Calculated properties

Q: What does HSE06 give for the (100) SnCu$_{2}$Au$_{2}$ surface (space group P4/mbm) (3.5 Å film) (remark: doubtful)?
A: The N(E) within ~0.2 eV of E$_{F}$ is 0.213 states/eV per atom.

Q: What does r²SCAN+SOC give for YPd2Sn2 (space group P4/nmm)?
A: The N(E) within ~0.2 eV of E$_{F}$ is 0.492 states/eV per atom.

Task: estimate the r2SCAN result for the (11$\bar{2}$0) Cu$_{3}$Sr surface (space group R$\bar{3}$m) (8.3 Å film).
Answer: N(E) within ~0.2 eV of E$_{F}$ 0.380 states/eV per atom

Task: estimate the SOGGA result for the (100) surface of YNbSi (space group P4/nmm) (5.9 Å film).
Answer: N(E) within ~0.2 eV of E$_{F}$ 1.200 states/eV per atom

Q: What does PBEsol give for Cu$_{9}$Ag (space group C2/m)?
A: The N(E) within ~0.2 eV of E$_{F}$ is 0.301 states/eV per atom.

Task: estimate the r²SCAN+SOC result for the (100) Mo$_{6}$Ta surface (space group I4/mmm) (7.9 Å film).
Answer: N(E) within ~0.2 eV of E$_{F}$ 0.965 states/eV per atom

Task: estimate the WC result for the (100) TiSiSb surface (space group P4/nmm) (10.8 Å film).
Answer: N(E) within ~0.2 eV of E$_{F}$ 0.648 states/eV per atom

Task: estimate the PBEsol result for the (100) surface of TiTaW4 (space group Cmmm) (6.7 Å film).
Answer: N(E) within ~0.2 eV of E$_{F}$ 1.143 states/eV per atom

Q: What does r²SCAN+SOC give for the (111) Al$_{2}$Rh$_{6}$B surface (space group Fm$\bar{3}$m) (4.5 Å film)?
A: The N(E) within ~0.2 eV of E$_{F}$ is 1.268 states/eV per atom.

Q: What does PBEsol give for the (110) BiLa$_{2}$Te surface (space group I4$_{1}$/amd) (9.2 Å film)?
A: The N(E) within ~0.2 eV of E$_{F}$ is 0.598 states/eV per atom.

Task: estimate the r²SCAN+SOC result for the (101) surface of Y3ScAg2 (space group P4/mmm) (13.6 Å film).
Answer: N(E) within ~0.2 eV of E$_{F}$ 1.074 states/eV per atom

Q: What does r²SCAN+SOC give for Sr$_{4}$Ba$_{5}$ (space group I4/mmm)?
A: The N(E) within ~0.2 eV of E$_{F}$ is 1.294 states/eV per atom.

Task: estimate the PBEsol result for a 2D form of Co$_{3}$IrTe$_{8}$ (space group C2/m) (1 layer).
Answer: N(E) within ~0.2 eV of E$_{F}$ 0.628 states/eV per atom

Task: estimate the PBEsol result for the (110) surface of Hf5Co4Zn (space group P4/mmm) (6.7 Å film).
Answer: N(E) within ~0.2 eV of E$_{F}$ 0.683 states/eV per atom and maximum atom-resolved spin moment 0.000 Bohr magnetons

Task: estimate the HSE06 result for the (100) surface of Ti3MoC4 (space group I4/mmm) (4.3 Å film).
Answer: N(E) within ~0.2 eV of E$_{F}$ 0.282 states/eV per atom

Q: What does optB86b-vdW give for the (110) surface of BaCu4P2 (space group C2/m) (11.4 Å film)?
A: The N(E) within ~0.2 eV of E$_{F}$ is 0.331 states/eV per atom.